DFT results

α-cristobalite SiO₂(101) surface with 4.9 single silanol groups per nm², band of the symmetric C-H stretch of CH3 bonded to Si (2 modes per cell) at the reacting site after the step O-H* + SiMe3(NC4H8) → O-SiMe2(NC4H8)* + CH4, lateral cell size 1.6 nm² | PBEsol (remark: the product may have lower forms) | mean bond distance of the stretching bonds 1.104 Å